When a shorted capacitor of polar (Pca21) Hf0.5Zr0.5O2 (001) between Mo(110) electrodes (8 cation planes thick, ordered alloy, bcc Mo strained to fit the film, abrupt single-domain model, polarization counted from cubic fluorite, with 1 O added for each outermost cation at its top interface, polarized toward the top interface) is calculated with r2SCAN+rVV10 (remark: not checked against measurements), the shift of the top interface's electron barrier from the stoichiometric interface's is 0.14 eV.
When (111)-oriented polar orthorhombic Hf<sub>0.5</sub>Zr<sub>0.5</sub>O<sub>2</sub> (space group Pca2_1) between short-circuited (0001)-oriented ruthenium electrodes (6 cation planes thick, ordered alloy, hcp Ru strained to fit the film, abrupt single-domain model, polarization counted from cubic fluorite, with Y in place of all the outermost cations and 1/2 O removed for each outermost cation at its top interface, polarized away from the top interface) is calculated with r2SCAN+rVV10 (remark: not checked against measurements), the shift of the top interface's electron barrier from the stoichiometric interface's is 0.72 eV.
We ran TASK on r2SCAN+rVV10 geometries on (001)-oriented polar orthorhombic Hf<sub>0.5</sub>Zr<sub>0.5</sub>O<sub>2</sub> (space group Pca2_1) between short-circuited (110)-oriented tungsten electrodes (8 cation planes thick, ordered alloy, bcc W strained to fit the film, single domain, polarization counted from cubic fluorite, with Si in place of all the outermost cations at its top interface, polarized toward the top interface) (remark: not checked against measurements) and found that its shift of the top interface's electron barrier from the stoichiometric interface's is -0.76 eV.
When a shorted capacitor of wurtzite Al0.67Sc0.33N (0001) between Pt(111) electrodes (8 cation planes thick, ordered alloy with zigzag chains of the rarer cation, fcc Pt strained to fit the film, abrupt single-domain model, with Si in place of all the outermost cations at its top interface, polarized toward the top interface) is calculated with LDA on r2SCAN+rVV10 geometries (remark: not checked against measurements; an electrode reconstructed), the shift of the top interface's electron barrier from the stoichiometric interface's is 0.21 eV.